Computed values

Ga6RhCo5 (Cmmm) by r²SCAN => states at the Fermi level 0.28 per eV per atom
Co3Ti (R-3m) by r²SCAN => states at the Fermi level 0.80 per eV per atom
La3ScIr8 (R3m) by r²SCAN => states at the Fermi level 0.40 per eV per atom
FeTi3N (Cmcm) by r²SCAN => states at the Fermi level 0.46 per eV per atom
Pt2Pd3Mn3 (Cmmm) by r²SCAN => states at the Fermi level 0.41 per eV per atom
Sn3Ag3Sc2 (Pmmm) by r²SCAN => states at the Fermi level 0.33 per eV per atom
MgSc4Se5 (I4/m) by r²SCAN => states at the Fermi level 0.54 per eV per atom
ordered Hf0.25Ti0.75As (P3m1) by r²SCAN => states at the Fermi level 0.43 per eV per atom
BiAl2Pd8 (Cm) by r²SCAN => states at the Fermi level 0.41 per eV per atom
AuPt3Pd12 (P4/mmm) by r²SCAN => states at the Fermi level 1.33 per eV per atom
Bi2IrZr4 (I4/mcm) by r²SCAN => states at the Fermi level 0.41 per eV per atom
Ti2ZnC (P63/mmc) by r²SCAN => states at the Fermi level 0.51 per eV per atom